DFT results

## 4H-SiC, point defect Ni(Si), 4H polytype, charge +1, spin 1/2, on the hexagonal site of Si, about Cs symmetry, nucleus: C with 4 Si at 1.88 to 1.89 Å, 4.75 Å from the atom with the most spin
r2SCAN on HSE06 geometries results
remark: in a test radical the isotropic part was over 25% off the all-electron value
isotropic ¹³C hyperfine coupling a: 9.80 MHz
axial ¹³C hyperfine coupling b (A∥ = a + 2b): 2.45 MHz